r2SCAN gives an In atom (bonded to 6 O; 3.70 Å from the defect) at an O vacancy holding two H (charge +2; as one H on metal and a hydroxyl; the missing O was bonded to 1 In and 3 Zn; nearest metals Zn at 1.7 Å, In at 1.9 Å, Zn at 2.2 Å, Zn at 2.7 Å and In at 3.3 Å) in amorphous In-Zn oxide (In:Zn = 1:2) (remark: not checked against measurements; a learned potential made the glass; without the cell's charged background, about 0.2 eV higher per unit of positive charge; with the core hole its sign may differ) an In 1s XPS binding energy shift (initial-state approximation) referenced to the mean of all In sites in the defect-free film of -0.30 eV and an initial-state indium 1s core-electron binding energy minus that of the same atom without the defect of -0.10 eV.

r2SCAN predicts that an In atom (bonded to 5 O; to 6 O without the defect; 2.51 Å from the defect) at an O vacancy (charge +2; the missing O was bonded to 2 In and 2 Zn; nearest metals Zn at 2.1 Å, Zn at 2.5 Å, In at 2.5 Å, Zn at 2.9 Å and In at 2.9 Å) in amorphous In-Zn oxide (In:Zn = 1:3) (remark: not checked against measurements; a learned potential made the glass; includes a lasting rearrangement of the glass; without the cell's charged background, about 0.2 eV higher per unit of positive charge; with the core hole its sign may differ) has an In 1s XPS binding energy shift (initial-state approximation) referenced to the mean of all In sites in the defect-free film of 0.22 eV and an initial-state indium 1s core-electron binding energy minus that of the same atom without the defect of 0.52 eV.

r2SCAN predicts that an In atom (bonded to 5 O; to 6 O without the defect; 2.42 Å from the defect) at an O vacancy (charge 0; the missing O was bonded to 3 In and 1 Ga; nearest metals Ga at 1.5 Å, In at 2.0 Å, In at 2.4 Å, In at 2.5 Å and Ga at 3.5 Å) in amorphous In-Ga-O with In:Ga = 1:1 (remark: not checked against measurements; a learned potential made the glass; with the core hole its sign may differ) has an In 1s XPS binding energy shift (initial-state approximation) referenced to the mean of all In sites in the defect-free film of -0.16 eV and an initial-state indium 1s core-electron binding energy minus that of the same atom without the defect of 0.24 eV.

r2SCAN gives an In atom (with a share of the trapped electrons; neighbours O at 2.06, 2.21, 2.25 and 2.29 Å; nearest metal In at 2.87 Å; 1.88 Å from the defect) at an O vacancy (charge 0; the missing O was bonded to 3 In and 1 Zn; nearest metals In at 1.9 Å, In at 2.2 Å, Zn at 2.5 Å, In at 2.6 Å and Ga at 3.2 Å) in In-Ga-Zn oxide (amorphous, 4:1:1 metal atomic ratio) (remark: not checked against measurements; a learned potential made the glass; with the core hole its sign may differ) an In 1s XPS binding energy shift (initial-state approximation) referenced to the mean of all In sites in the defect-free film of 0.04 eV and an initial-state indium 1s core-electron binding energy minus that of the same atom without the defect of 0.49 eV.

r2SCAN gives an In atom (bonded to 7 O; 3.26 Å from the defect) at interstitial H (charge -1; as a hydroxyl; nearest metals Zn at 2.4 Å, Zn at 2.5 Å, In at 2.7 Å, In at 2.9 Å and In at 3.0 Å) in In-Ga-Zn oxide (amorphous, 2:1:2 metal atomic ratio) (remark: not checked against measurements; a learned potential made the glass; it may ionize in a larger cell; metals trap two of the electrons, and in HSE06 such forms are almost never as stable as charge +1; includes a lasting rearrangement of the glass; without the cell's charged background, about 0.2 eV higher per unit of positive charge; with the core hole its sign may differ) an In 1s XPS binding energy shift (initial-state approximation) referenced to the mean of all In sites in the defect-free film of -0.06 eV and an initial-state indium 1s core-electron binding energy minus that of the same atom without the defect of -0.01 eV.

r2SCAN predicts that an In atom (bonded to 6 O; 3.64 Å from the defect) at an O vacancy (charge +2; the missing O was bonded to 3 In; nearest metals In at 1.9 Å, In at 2.2 Å, In at 2.5 Å, In at 3.0 Å and In at 3.2 Å) in amorphous In-Zn-O with In:Zn = 2:1 (remark: not checked against measurements; a learned potential made the glass; without the cell's charged background, about 0.2 eV higher per unit of positive charge; with the core hole its sign may differ) has an In 1s XPS binding energy shift (initial-state approximation) referenced to the mean of all In sites in the defect-free film of -0.33 eV and an initial-state indium 1s core-electron binding energy minus that of the same atom without the defect of -0.12 eV.

r2SCAN predicts that an In atom (bonded to 5 O and 1 H; to 5 O without the defect; 2.26 Å from the defect) at an O vacancy holding one H (charge +1; as H on metal; the missing O was bonded to 4 In; nearest metals In at 2.2 Å, In at 2.3 Å, In at 2.3 Å, In at 2.4 Å and In at 3.6 Å) in amorphous In-Ga-O with In:Ga = 3:1 (remark: not checked against measurements; a learned potential made the glass; without the cell's charged background, about 0.2 eV higher per unit of positive charge; with the core hole its sign may differ) has an In 1s XPS binding energy shift (initial-state approximation) referenced to the mean of all In sites in the defect-free film of 0.02 eV and an initial-state indium 1s core-electron binding energy minus that of the same atom without the defect of -0.10 eV.

r2SCAN gives an In atom (with a share of the trapped electrons; neighbours O at 2.14, 2.16, 2.22 and 2.56 Å; nearest metal Zn at 2.81 Å; 1.44 Å from the defect) at an O vacancy (charge 0; the missing O was bonded to 1 In and 3 Zn; nearest metals In at 1.4 Å, Zn at 1.9 Å, Zn at 2.0 Å, Zn at 2.2 Å and Zn at 3.2 Å) in amorphous In-Ga-Zn oxide (In:Ga:Zn = 2:1:3) (remark: not checked against measurements; a learned potential made the glass; with the core hole its sign may differ) an In 1s XPS binding energy shift (initial-state approximation) referenced to the mean of all In sites in the defect-free film of 0.42 eV and an initial-state indium 1s core-electron binding energy minus that of the same atom without the defect of 0.34 eV.

r2SCAN predicts that an In atom (neighbours O at 2.01, 2.10, 2.11 and 2.21 Å; H at 1.75 Å; nearest metal In at 3.16 Å; 1.75 Å from the defect) at an O vacancy holding two H (charge 0; as two H on metals; the missing O was bonded to 3 In and 1 Ga; nearest metals In at 2.1 Å, Ga at 2.2 Å, In at 2.4 Å, In at 2.4 Å and Ga at 3.7 Å) in In-Ga-Zn oxide (amorphous, 3:2:1 metal atomic ratio) (remark: not checked against measurements; a learned potential made the glass; with the core hole its sign may differ) has an In 1s XPS binding energy shift (initial-state approximation) referenced to the mean of all In sites in the defect-free film of -0.60 eV and an initial-state indium 1s core-electron binding energy minus that of the same atom without the defect of 0.08 eV.

r2SCAN predicts that an In atom (bonded to 5 O; to 4 O without the defect; 3.18 Å from the defect) at an O vacancy holding one H (charge +1; as H on metal; the missing O was bonded to 1 In and 2 Zn; nearest metals Zn at 1.7 Å, Zn at 1.7 Å, Zn at 2.8 Å, In at 3.0 Å and In at 3.3 Å) in amorphous In-Ga-Zn oxide (In:Ga:Zn = 1:1:4) (remark: not checked against measurements; a learned potential made the glass; includes a lasting rearrangement of the glass; without the cell's charged background, about 0.2 eV higher per unit of positive charge; with the core hole its sign may differ) has an In 1s XPS binding energy shift (initial-state approximation) referenced to the mean of all In sites in the defect-free film of -0.31 eV and an initial-state indium 1s core-electron binding energy minus that of the same atom without the defect of -0.35 eV.

r2SCAN predicts that an In atom (bonded to 5 O; 2.99 Å from the defect) at interstitial H (charge -1; as a hydroxyl; nearest metals Zn at 2.6 Å, In at 2.7 Å, In at 3.0 Å, In at 3.1 Å and In at 3.1 Å) in In-Ga-Zn oxide (amorphous, 2:1:1 metal atomic ratio) (remark: not checked against measurements; a learned potential made the glass; metals trap two of the electrons, and in HSE06 such forms are almost never as stable as charge +1; includes a lasting rearrangement of the glass; without the cell's charged background, about 0.2 eV higher per unit of positive charge; with the core hole its sign may differ) has an In 1s XPS binding energy shift (initial-state approximation) referenced to the mean of all In sites in the defect-free film of -0.07 eV and an initial-state indium 1s core-electron binding energy minus that of the same atom without the defect of 0.03 eV.

r2SCAN gives an In atom (with a share of the trapped electrons; neighbours O at 2.16, 2.23, 2.25, 2.41 and 2.43 Å; nearest metal Zn at 2.91 Å; 1.75 Å from the defect) at an O vacancy holding one H (charge -1; as H on metal; the missing O was bonded to 3 In; nearest metals In at 1.7 Å, In at 1.7 Å, In at 2.2 Å, Zn at 3.1 Å and Zn at 3.3 Å) in amorphous InGaZnO4 of low density (4.75 g/cm³) (remark: not checked against measurements; a learned potential made the glass; it may ionize in a larger cell; metals trap two of the electrons, and in HSE06 such forms are almost never as stable as charge +1; without the cell's charged background, about 0.2 eV higher per unit of positive charge; with the core hole its sign may differ) an In 1s XPS binding energy shift (initial-state approximation) referenced to the mean of all In sites in the defect-free film of 0.08 eV and an initial-state indium 1s core-electron binding energy minus that of the same atom without the defect of 0.19 eV.